BCl3 adsorbed on bare tetragonal SrTiO3(001) with SrO termination, coverage 0.83 × 10¹⁴ cm⁻², molecular state by HSE06-D3//r²SCAN+rVV10 (remark: not checked against measurements; the real surface's reconstruction is left out) => adsorption energy E_ads (negative = exothermic) -4.46 eV
iPrOH adsorbed on hydroxylated bixbyite In2O3(111), with 3.4 bridging OH per nm², coverage 0.56 × 10¹⁴ cm⁻², molecular state by HSE06-D3//r²SCAN+rVV10 (remark: not checked against measurements) => adsorption energy E_ads (negative = exothermic) -1.28 eV
PH3 on hydroxylated m-ZrO2 (-111) with 2.3 on-top OH, 2.3 bridging OH and 2.3 co-adsorbed H2O molecules per nm², coverage 0.75 × 10¹⁴ cm⁻², molecular state by rev-vdW-DF2//r²SCAN+rVV10 (remark: not checked against measurements) => adsorption energy E_ads (negative = exothermic) -0.56 eV
Al(CH3)2Cl adsorbed on the mixed aluminum/rhodium-terminated (110) face of RhAl already carrying 15.8 aluminum adatoms per square nanometer, simulation cell of 1.01 nm² in the surface plane by rev-vdW-DF2 (remark: this method missed its lab check on clean surfaces) => E_ads (negative if bound) -1.32 eV, change in adsorption energy relative to the clean surface (positive = weaker binding) 0.30 eV
CH3CHCH2 on the (211) surface of iridium precovered with 7.3 CO species per nm², simulation cell of 1.09 nm² in the surface plane by RPBE//rev-vdW-DF2 (remark: the same calculation in rev-vdW-DF2 missed its lab check on clean surfaces; the layer rearranges into a higher form than its reference, and a lower one may exist; the layer has a lower arrangement that the search missed) => E_ads (negative if bound) -0.07 eV, change in adsorption energy relative to the clean surface (positive = weaker binding) 1.03 eV
SiH4* on Si-terminated tetragonal MoSi2(112) with F* preadsorbed at 9.7 nm⁻², simulation cell of 1.24 nm² in the surface plane by rev-vdW-DF2 (remark: this method missed its lab check on clean surfaces; the surface itself rearranges; may include a further rebuilding of the surface) => E_ads (negative if bound) -0.32 eV, change in adsorption energy relative to the clean surface (positive = weaker binding) -0.09 eV
MoO2(C5H7O2)2 on the Mo(110) surface precovered with 14.3 Al per nm², 1.75 nm² cell, acac: acetylacetonate by rev-vdW-DF2 (remark: this method missed its lab check on clean surfaces) => E_ads (negative if bound) -5.09 eV
CH3CHCH2 adsorbed on Si/Ti-terminated Ti5Si3(0001) by RPBE//rev-vdW-DF2 (remark: the same calculation in rev-vdW-DF2 missed its lab check; the program warned about an electronic state) => E_ads (negative if bound) -0.86 eV, formation energy (reference species: CH4(g), H2(g)) 2.17 eV
H2O/Si-covered δ-Ni2Si(100) (b < a < c, Ni-terminated, 15.3 Si/nm²), simulation cell of 1.05 nm² in the surface plane by rev-vdW-DF2 (remark: this method missed its lab check on clean surfaces) => E_ads (negative if bound) -0.48 eV, change in adsorption energy relative to the clean surface (positive = weaker binding) 0.18 eV
ZrCl4 adsorbed on a free monolayer of MoSe2, coverage 0.66 per nm², intact by RPBE-D3//r²SCAN+rVV10 (remark: not checked against measurements) => adsorption energy E_ads (negative = exothermic) -0.52 eV
HNMe2 + clean ZrN(100) adsorption system, coverage 0.73 × 10¹⁴ cm⁻², molecular state by vdW-DF2 (remark: the same calculation in r2SCAN+rVV10 missed its lab check) => adsorption energy E_ads (negative = exothermic) -1.05 eV
AlH(CH3)2 adsorbed on Al-terminated θ-CuAl2(001) precovered with 9.6 Cl per nm², 1.46 nm² cell by rev-vdW-DF2 (remark: this method missed its lab check on clean surfaces; the surface itself rearranges; the layer rearranges into a higher form than its reference, and a lower one may exist; the layer has a lower arrangement that the search missed; may include a further rebuilding of the surface) => E_ads (negative if bound) -1.20 eV
N/AlN(0001) (top Al atoms 3/4 OH, 1/4 H2O), 1.00 adsorbates per nm² by rev-vdW-DF2//r²SCAN+rVV10 (remark: not checked against measurements; the slab has an unscreened polarization field; the surface is metastable, as it has a lower form; at best metastable, as a reacted form is lower in r2SCAN+rVV10) => adsorption energy E_ads (negative = exothermic) -0.09 eV, ΔE_ads relative to ½ N2(g) 5.07 eV
Al(EtCp)Cl2 adsorbed on Al/Ru-terminated RuAl(110) by optB88-vdW//rev-vdW-DF2 (remark: the same calculation in rev-vdW-DF2 missed its lab check; an adsorbate's ring lies on the surface, and has nearly left its metal) => E_ads (negative if bound) -3.31 eV, E_f (vs. Al(s), CH4(g), HCl(g), H2(g)) 1.17 eV
HI on Co/Si-terminated CoSi(100) with 6.0 preadsorbed I atoms/nm², simulation cell of 1.17 nm² in the surface plane by RPBE//rev-vdW-DF2 (remark: the same calculation in rev-vdW-DF2 missed its lab check on clean surfaces) => E_ads (negative if bound) 0.10 eV
C2H2 adsorbed on bare monoclinic HfO2(-111), coverage 0.76 per nm², intact by ωB97M-V//r²SCAN+rVV10 => adsorption energy E_ads (negative = exothermic) -1.18 eV
H2 adsorbed on the (10-15) surface of Ru precovered with 2.4 Me-amd per nm², 1.69 nm² cell, Me-amd: N,N'-dimethylacetamidinate by optB88-vdW//rev-vdW-DF2 (remark: the same calculation in rev-vdW-DF2 missed its lab check on clean surfaces; an adsorbed state may be short-lived; it may split as it lands) => E_ads (negative if bound) -0.36 eV
adsorption of CH4 on GaAs(100)-(2×2) with As–As dimers, each bonded to one H, coverage 0.78 × 10¹⁴ cm⁻², molecular state by rev-vdW-DF2//r²SCAN+rVV10 (remark: not checked against measurements) => adsorption energy E_ads (negative = exothermic) -0.14 eV
GaMe3 adsorbed on bare α-Al2O3(1-102), coverage 0.82 × 10¹⁴ cm⁻², molecular state by RPBE-D3//r²SCAN+rVV10 (remark: not checked against measurements) => adsorption energy E_ads (negative = exothermic) -1.42 eV
Si-terminated NiSi2(111) with 13.0 Si per nm² preadsorbed plus adsorbed atomic Cl, simulation cell of 1.15 nm² in the surface plane by optB88-vdW//rev-vdW-DF2 (remark: the same calculation in rev-vdW-DF2 missed its lab check on clean surfaces) => E_ads (negative if bound) -3.62 eV, change in adsorption energy relative to the clean surface (positive = weaker binding) -0.06 eV
CH3Br/W(110) adsorption system by optB88-vdW//rev-vdW-DF2 (remark: the same calculation in rev-vdW-DF2 missed its lab check) => E_ads (negative if bound) -0.84 eV, E_f [CH4(g)/HBr(g)/H2(g) reference] -0.11 eV
SiH3CH3 on Si-terminated C54 TiSi2(111) with 15.4 preadsorbed F atoms per nm², simulation cell of 1.36 nm² in the surface plane by r²SCAN+rVV10//rev-vdW-DF2 (remark: the same calculation in rev-vdW-DF2 missed its lab check on clean surfaces; the surface itself rearranges; the layer rearranges into a lower form than its reference; the layer has a lower arrangement that the search missed; may include a further rebuilding of the surface) => E_ads (negative if bound) -0.27 eV
ZrCp(NMe2)3 adsorbed on hydroxylated rutile SnO2(110), with 4.7 terminal OH and 4.7 bridging OH per nm², coverage 0.78 × 10¹⁴ cm⁻², molecular state by r²SCAN+rVV10 (remark: not checked against measurements; the gap nearly closes, so it's sensitive to the cell and method; depends on the slab's thickness; at best metastable, as a reacted form is lower in r2SCAN+rVV10) => adsorption energy E_ads (negative = exothermic) -0.97 eV
CH3* on Si-terminated tetragonal WSi2(112) with F* preadsorbed at 16.9 nm⁻², simulation cell of 1.24 nm² in the surface plane by r²SCAN+rVV10//rev-vdW-DF2 (remark: the same calculation in rev-vdW-DF2 missed its lab check on clean surfaces; the surface itself rearranges; the layer has a lower arrangement that the search missed; may include a further rebuilding of the surface) => E_ads (negative if bound) -2.11 eV